Computed values

monoclinic PdPtI4 (space group C2/c, #15) was studied in optB86b-vdW, where its E_f equals -0.1 eV atom⁻¹.
Within DFT-PBE, tetragonal DyIrCuGe2 (space group P4/nmm, #129) is found to have an E_f of -0.6 eV atom⁻¹.
Within r2SCAN+U, triclinic NaZnNiF6 (space group P1, #1) is found to have an E_f of -2.4 eV atom⁻¹.
triclinic Cs2(O2)(OH)·H2O (space group P1, #1) was studied in DFT-r2SCAN, where its E_f equals -1.1 eV atom⁻¹.
Within DFT-r2SCAN, cubic LiMg2Sn (space group F-43m, #216) is found to have an E_f of -0.2 eV atom⁻¹.
triclinic MgI2O8 (space group P-1, #2) was studied in DFT-r2SCAN, where its E_f equals -0.6 eV atom⁻¹.
Within r2SCAN+U, MnBO3 (space group P21/c) is found to have an E_f of -2.3 eV atom⁻¹.
Within r2SCAN+rVV10, trigonal InSnTe (space group P-3m1, #164) is found to have an E_f of -0.3 eV atom⁻¹.
monoclinic CuZnF4 (space group P21/c, #14) was studied in DFT-r2SCAN, where its E_f equals -2.2 eV atom⁻¹.
Rb3BiF6 (space group R3) was studied in DFT-r2SCAN, where its E_f equals -2.8 eV atom⁻¹.
Within r2SCAN+rVV10, tetragonal Ba2CuHgO4 (space group P4/mmm, #123) is found to have an E_f of -1.9 eV atom⁻¹.
Within DFT-HSE06, trigonal CsCr3O8 (space group P-3m1, #164) is found to have an E_f of -1.8 eV atom⁻¹.
Ca3Al2P4 (space group C2/c) was studied in DFT-r2SCAN, where its E_f equals -1.2 eV atom⁻¹.
Within DFT-r2SCAN, orthorhombic Fe2IrTcO8 (space group Imm2, #44) is found to have an E_f of -1.4 eV atom⁻¹.
Sr2AlTaO6 (space group R-3) was studied in DFT-PBE, where its E_f equals -3.1 eV atom⁻¹.
tetragonal KMg2Si2 (space group I4/mmm, #139) was studied in DFT-PBE, where its E_f equals -0.1 eV atom⁻¹.